Computed values

We ran r2SCAN+rVV10 shifted to the HSE06 gap on Ag3SbF8 in C222 and found that its refractive index for 589 nm light polarised parallel to the a-axis is 1.61, its refractive index n along [010] at λ = 589 nm is 1.61 and its refractive index n_c at 589 nm is 1.65.
We ran r2SCAN+rVV10 shifted to the HSE06 gap on C14H8Li2O4 in P21/c and found that its 589 nm refractive index for polarization 20° off the c-axis is 1.66, its refractive index n along [010] at λ = 589 nm is 1.90 and its refractive index for 589 nm light polarised at an angle of 12° to the a-axis is 2.36.
We ran r2SCAN+rVV10 shifted to the HSE06 gap on Na3AgU2Te6 in C2/m and found that its refractive index for 589 nm light polarised parallel to the a-axis is 1.89, its refractive index n along [010] at λ = 589 nm is 2.89 and its refractive index n for 589 nm light polarised normal to (001) is 2.89.
When KHfO(AsO4) in C2/c is calculated with r2SCAN shifted to the HSE06 gap, the refractive index nearly perpendicular to (100) at a wavelength of 589 nm is 1.75, the refractive index n along [010] at λ = 589 nm is 1.78 and the 589 nm refractive index for polarization 3° off the c-axis is 1.87.
When Cd(BF4)2 in C2/c is calculated with r2SCAN shifted to the HSE06 gap, the refractive index n along [010] at λ = 589 nm is 1.38, the 589 nm refractive index for polarization 36° off the c-axis is 1.38 and the refractive index for 589 nm light polarised at an angle of 23° to the a-axis is 1.39.
We ran r2SCAN+rVV10 shifted to the HSE06 gap on CaICl2 in P-1 and found that its refractive index at 589 nm approximately along c* is 1.68, its refractive index for 589 nm light polarised at an angle of 14° to the a-axis is 1.79 and its index of refraction at 15° to the b-axis for a wavelength of 589 nm is 2.04.
When MgMnVO4 in C222_1 is calculated with r2SCAN+U shifted to the HSE06 gap, the refractive index for 589 nm light polarised parallel to the a-axis is 2.52, the refractive index n along [010] at λ = 589 nm is 2.20 and the refractive index n_c at 589 nm is 2.14.
We ran r2SCAN+rVV10 shifted to the HSE06 gap on (C4H10N2)(C6H6O2) in P-1 and found that its refractive index for 589 nm light polarised at an angle of 56° to the a-axis is 1.57, its 589 nm refractive index for polarization 35° off the c-axis is 1.81 and its index of refraction at 40° to the b-axis for a wavelength of 589 nm is 1.86.
When Cs8H5F3 in R-3m is calculated with r2SCAN+rVV10 shifted to the HSE06 gap, the n(E ⊥ c) at 589 nm is 1.68 and the refractive index n_c at 589 nm is 1.69.
When Cs2PdBi2 in Cmcm is calculated with r2SCAN+rVV10 shifted to the HSE06 gap, the refractive index for 589 nm light polarised parallel to the a-axis is 3.00, the refractive index n along [010] at λ = 589 nm is 3.36 and the refractive index n_c at 589 nm is 3.15.
We ran r2SCAN+rVV10 shifted to the HSE06 gap on C26H32N2O2 in P1 and found that its 589 nm refractive index for polarization 39° off the c-axis is 1.57, its refractive index for 589 nm light polarised at an angle of 17° to the a-axis is 1.81 and its index of refraction at 25° to the b-axis for a wavelength of 589 nm is 2.01.
We ran r2SCAN shifted to the HSE06 gap on Ho3ONSe2 in C2/m and found that its refractive index for 589 nm light polarised at an angle of 39° to the a-axis is 2.50, its 589 nm refractive index for polarization 47° off the c-axis is 2.57 and its refractive index n along [010] at λ = 589 nm is 2.59.